Formula & Symmetry & System & Functional & Surface energy per unit area [J/m^2] \\
\hline
tetragonal Ni2HfB2(100) & I4/mmm, #139 & d_slab = 10.2 Å & PET-OMat-S (machine-learned potential) & 2.7 \\